Computed values

According to LAK + Landauer transport, the hcp Ru(0001) / about 4 Å of melt-quenched TiO / hcp Ru(0001) junction (energetically most favorable of 3 small supercell samples, bottom-to-top layer order, in-plane alignment with close-packed rows parallel) (remark: the same calculation in r2SCAN missed its lab check on sharp joins of pure metals; a learned potential made the glass) has an AR of 6.43 fΩ m², a mean reflection coefficient for electrons of 91.6 % and a conductance per area from the Landauer formula of 0.1425 ×10¹⁵ S/m².
At the HSE06 ΔSCF on r2SCAN geometries level, an O atom (of a hydroxyl; neighbours Ga at 1.96 Å (which has 5 O), Ga at 2.02 Å (5 O), Ga at 2.30 Å (5 O); H at 0.974 Å; 0.97 Å from the defect) at interstitial H (charge -1; as a hydroxyl; nearest metals Ga at 2.5 Å, Ga at 2.6 Å, Ga at 2.6 Å, Ga at 2.7 Å and Ga at 2.8 Å) in amorphous Ga-Zn oxide (Ga:Zn = 5:1) (remark: a learned potential made the glass; metals trap two of the electrons, and in HSE06 such forms are almost never as stable as charge +1; without the cell's charged background, about 0.2 eV higher per unit of positive charge) shows a core-electron binding energy shift ΔCEBE of O 1s from the O mean in the defect-free film of 1.72 eV.
At the PBEsol level, a cluster of 4 Rh atoms on the clean β-Mo$_2$N(001) surface (lowest-energy 3D or upright configuration) shows a r$_{min}$(Rh-Rh) within the cluster of 2.46 Å, a shortest interatomic distance to N in the surface of 1.95 Å, a sum of the Bader charges of the cluster atoms of -1.26 e, a net spin magnetisation of the cluster by Hirshfeld partitioning of 0.0 μ_B and a cluster/support interaction energy with the isolated cluster kept at its adsorbed geometry (positive for attraction) of 11.92 eV.
At the r2SCAN+rVV10 level, an undercoordinated Si atom with three Si neighbours near the interface of a HfO$_2$/SiO$_2$ stack on Si(001) (0.6 Å into the Si from interface 4, the lower (001) face of Si against SiO2, total charge 0, reaction: Si• + NH3 → Si-NH2 + H) (remark: one path at one site in one model; the released atom ends up bonded, not free; the bonds that change differ from those named; the products have a lower arrangement; not checked against measurements) shows an E$_a$,rev of 0.31 eV and a ΔE$_{rxn}$ of 1.02 eV.
According to HSE06 ΔSCF on r2SCAN geometries, F on N's site next to P on N's site in wurtzite GaN (space group P63mc) (charge 0, atom: P with 4 Ga at 2.22 to 2.28 Å, part of the defect) (remark: such values missed their lab check, which had only other elements) has a P 2p core-level shift with respect to P_Ga in the +2 charge state of -6.23 eV.
According to r2SCAN+rVV10, a free-standing wurtzite (P6_3mc) ZnO(11$\bar{2}$0) slab with 5 cation layers (before adsorption) (remark: this method missed its lab check) has an interlayer relaxation between cation layers 1 and 2 relative to the bulk (numbered from the surface, averaged over both faces) of -16.2 % and an interlayer relaxation between cation layers 2 and 3 relative to the bulk (numbered from the surface, averaged over both faces) of 2.5 %.
At the collision-limit rate theory on PBE0-D3(BJ)//ωB97X-D3(BJ) level, the gas-phase reaction Al(CH3CH(CH3)O)(CH3)2 + Si(OCH3)(OSiH3)3 → Al(CH3O)(CH3)2 + Si(OSiH3)3(OCH(CH3)2) (second reactant: a molecular model of a methoxy group; surface modeled: silica) (remark: not checked against measurements; no saddle was found, and the real rate may be far lower; the pair has a much lower bound form, so the molecule may stay on the site instead) shows a log10 of an upper limit on the rate constant (cm³ molecule⁻¹ s⁻¹) at 100 °C in the high-pressure limit of -10.3, a log10 of an upper limit on the rate constant (cm³ molecule⁻¹ s⁻¹) at 200 °C in the high-pressure limit of -10.3, a log10 of an upper limit on the rate constant (cm³ molecule⁻¹ s⁻¹) at 300 °C in the high-pressure limit of -10.3 and a log10 of an upper limit on the rate constant (cm³ molecule⁻¹ s⁻¹) at 400 °C in the high-pressure limit of -10.3.
According to ωB97M-V//ωB97X-D3(BJ), the gas-phase dissociative ionization e⁻ + Rh(CO)(NO) → Rh(NO)⁺ + CO + 2 e⁻ (remark: not checked against measurements; unsure, as CCSD(T) disagrees) has a thermodynamic threshold energy at 0 K of 9.46 eV.
At the harmonic transition-state theory on RPBE//rev-vdW-DF2 level, WO$_2$I_ads → WO$_2$_ads + I_ads on silicon-terminated tetragonal WSi$_2$(112) (remark: the surface itself rearranges) shows a log10 k$_b$ (s⁻¹ per site, unit coverages) at 300 °C of 10.3.
At the PBE0-D3(BJ) level, the gas-phase reaction Ge(vinyl)4 → Ge(vinyl)3 + vinyl shows a d(Ge-C) to the leaving ligand in the reactant of 1.940 Å, a total WMBO to the leaving ligand of 0.88, a relaxed force constant (1/compliance constant) of the scissile bond of 264 N/m, a q$_{Bader}$(LG), reactant (LG = leaving group) of -0.41 e and an electronic dissociation energy to frozen fragments of 378 kJ/mol.
According to ωB97M-V/SMD//B3LYP-D4 with no outer waters, the aqueous conversion of [Fe(C2H4NO2)(OH)(H2O)3]⁺ (octahedral, sextet, ligand bound by 1 amine N and 1 carboxyl O) to [Fe(C2H4NO2)(OH)(H2O)2]⁺ (square pyramidal, sextet, ligand bound by 1 amine N and 1 carboxyl O) (balanced by liquid water; ligand, in any protonation state: glycinate) (remark: not checked against measurements) has a ΔG⦵ at 25 °C of 17.4 kJ/mol.
According to r2SCAN + Boltzmann transport with a constant mean free path, LuTl3 (space group Pm-3m) (r2SCAN structure) (remark: not checked against measurements) has an orbital contribution to the transverse MR ratio (3-axis avg., B·λ = 100 T·nm) of 3.1 %, an orbital contribution to the transverse MR ratio (3-axis avg., B·λ = 1000 T·nm) of 57 %, a longitudinal orbital MR (three-axis average, field × mean free path = 100 T nm) of 1.7 % and a longitudinal orbital MR (three-axis average, field × mean free path = 1000 T nm) of 30 %.
According to rev-vdW-DF2 on r2SCAN+rVV10 geometries, one Ne atom in densified a-SiO$_2$ (remark: not checked against measurements; the glass is a bond-switching model) has an energy of solution at the energetically preferred site (w.r.t. the free gas, negative means bound, median of 5 model cells) of -0.07 eV.
According to PBE0-D3(BJ)//ωB97X-D3(BJ), gaseous HfCpCl3 (name: trichloro(cyclopentadienyl)hafnium) (remark: not checked against measurements) has an ionization energy without geometry relaxation of 9.59 eV, an adiabatic IP of 9.20 eV, a vertical electron affinity (VEA) of 0.32 eV, an adiabatic electron affinity E$_{ea}$ of 0.70 eV and an E(neutral) − E(anion) at the anion's equilibrium geometry of 1.16 eV.
At the transition-state theory on rev-vdW-DF2//r2SCAN+rVV10 level, C6H6 adsorbed on amorphous Al$_2$O$_3$ surface bearing 7.2 OH groups per nm² (A = 1.11 nm² per cell) (remark: not checked against measurements; includes a surface proton's move; one patch of a glass that a learned potential made; the slab has a lower form) shows an Arrhenius parameter E$_a$ of molecular desorption at 250 °C of 0.45 eV, a common logarithm of k$_{des}$ in s⁻¹ for the molecularly adsorbed species leaving intact at 150 °C of 9.7, a common logarithm of k$_{des}$ in s⁻¹ for the molecularly adsorbed species leaving intact at 250 °C of 10.8, a common logarithm of k$_{des}$ in s⁻¹ for the molecularly adsorbed species leaving intact at 350 °C of 11.5 and a common logarithm of k$_{des}$ in s⁻¹ for the molecularly adsorbed species leaving intact at 450 °C of 11.9.
According to rev-vdW-DF2, the reaction Ru(C2H5)Cp(CO)2* → Ru(cyclo[CCHCHCHCH])(C2H5)(CO)2* + H* on Ru(0001) (remark: this method missed its lab check) has an energy barrier for the surface reaction from the adsorbed initial state of 0.19 eV and a transition-state level on the energy profile, with the gas-phase reactant as zero of -2.62 eV.
According to r2SCAN+rVV10, $\mathrm{In_{Mo}}$ in 2H-molybdenum(IV) telluride (space group P6$_3$/mmc, No. 194) (remark: this charge state isn't settled) has a closest indium–tellurium distance, charge state +2 of 2.83 Å, an off-center displacement of In (charge state +2) of 0.23 Å, a closest indium–tellurium distance, charge state 0 of 2.82 Å, an off-center displacement of In (charge state 0) of 0.26 Å, a closest indium–tellurium distance, charge state -1 of 2.85 Å and an off-center displacement of In (charge state -1) of 0.11 Å.
According to HSE06, ε-hafnium(II) hydride (space group I4/mmm, No. 139) (geometry optimized at the r²SCAN level) has an areal ballistic conductance for transport normal to the (001) plane of 0.407 ×10¹⁵ S/m², an areal ballistic conductance for transport normal to the (100) plane of 0.403 ×10¹⁵ S/m², an areal ballistic conductance for transport normal to the (110) plane of 0.385 ×10¹⁵ S/m², an areal ballistic conductance for transport normal to the (101) plane of 0.405 ×10¹⁵ S/m² and an areal ballistic conductance for transport normal to the (111) plane of 0.399 ×10¹⁵ S/m².
According to r²SCAN, the prism-plane stacking fault with (11$\bar{2}$0) fault plane in InP (indium(III) phosphide) (space group P6$_3$mc, No. 186) (displacement vector 1/2[1$\bar{1}$01]) has an expansion normal to the fault plane of 0.271 Å.
At the r2SCAN+rVV10 level, an N atom (in C6H15InN; bonded to 3 C and In) of reacted (3-dimethylaminopropyl)dimethylindium (split into C6H15InN (on O) and CH3 (on In)) on bare a-InGaZnO$_4$ (adsorbed at an areal density of 0.86/nm²) (remark: one small patch, and a learned potential made the glass; other products may be lower) shows a minimum N–C bond length of 1.47 Å, a length of the longest nitrogen–carbon bond of 1.48 Å, a d_N-In of 2.32 Å and a height above the topmost non-hydrogen atom of the adsorbate-free surface of 0.8 Å.
According to r2SCAN+rVV10, the 180° domain wall on (100) in polar orthorhombic (Pca21) ZrO2 (with the tetragonal pattern kept and the polar layers in register, strained across the polar axis by +1.5% along a and 0% along b) (remark: not checked against measurements) has a calculated band gap (of a single domain, on the supercell's k-mesh) of 4.37 eV, a calculated band gap (with the walls, on the supercell's k-mesh) of 4.40 eV, a valence band maximum relative to that of a single domain of 0.00 eV and a CBM shift with respect to the single domain of 0.03 eV.
At the r2SCAN+rVV10 level, wurtzite AlN with Li on 4.17% of the cation sites and Hf on 8.33% of the cation sites (stress-free, one quasi-random Al42Hf4Li2N48 cell) (remark: not checked against measurements) shows a cell parameter a of 3.152 Å and a unit-cell dimension along the c axis of 4.998 Å.
According to PBEsol, yttrium-doped Hf$_{0.5}$Zr$_{0.5}$O$_2$ in the polar Pca2_1 phase, Y on 6.25% of cation sites with compensating V_O on 1.56% of O sites ((111) layer biaxially strained by +2%, one Hf$_{15}$Zr$_{15}$Y$_2$O$_{63}$ quasirandom cell, no configurational averaging) (remark: not checked against measurements) has a cell parameter a of 5.292 Å, a unit-cell dimension along the b axis of 5.093 Å and a unit-cell dimension along the c axis of 5.118 Å.
According to harmonic transition-state theory on optB88-vdW//rev-vdW-DF2, the reaction Ti(CH3C(CH3)O)* → Ti* + CH3C(CH3)O* on Al-terminated Al3Ti(110) (remark: the same calculation in rev-vdW-DF2 missed its lab check on barriers) has a log10 of the forward rate constant in s⁻¹ at 200 °C of -2.1, a log10 of the forward rate constant in s⁻¹ at 300 °C of 0.5, a log10 of the forward rate constant in s⁻¹ at 400 °C of 2.3 and a log10 k$_b$ (s⁻¹ per site, unit coverages) at 300 °C of 8.8.